First-principles data

isolated slab with 6 metal-atom layers built from bulk ferroelectric Pca21 Hf0.5Zr0.5O2 in the (001) orientation, polar axis c, Hf and Zr in alternate planes, 1×2 cell, with 2 × (OH⁻ added on the positive face and H⁺ added on the negative face), doped with 2 N for O and 1 O vacancy per 53 Å² cell, dopants in the outermost cation layer at the polarization's positive face; LDA on r2SCAN+rVV10 geometries (remark: not checked against measurements; includes a lasting rearrangement of the host); solution energy with NH3 consumed and H2O released: 2.311 eV per N
isolated slab with 6 metal-atom layers built from bulk ferroelectric Pca21 HfO2 in the (001) orientation, polar axis c, 1×2 cell, with 2 × (OH⁻ added on the positive face and H⁺ added on the negative face), doped with 1 N for O and 1 F for O per 52 Å² cell, dopants in the outermost cation layer at the polarization's positive face; PBEsol on r2SCAN+rVV10 geometries (remark: not checked against measurements; includes a lasting rearrangement of the host); solution energy (taking up HF and NH3 and giving off H2O): 0.621 eV per N